Formula, Symmetry, Case, Method, N(E) within ~0.2 eV of EF [states/eV per atom], E(ε) − E(0) [meV per atom], "Average in-plane normal stress (+ tensile, − compressive) [GPa]"
VZr₂B₄, Immm, (001) in-plane biaxial strain of +2.4%, PBEsol, 0.484, 15.53, 9.427